ordered Sn$_{0.875}$Ge$_{0.125}$S$_{0.25}$Se$_{0.5}$Te$_{0.25}$ [I4mm] by DFT-LDA (remark: doubtful: it includes the strain energy of another functional's geometry) -> ΔE$_{mix}$ vs. P4mm Sn$_4$SSe$_2$Te and P4mm Ge$_4$SSe$_2$Te 12.90 meV per atom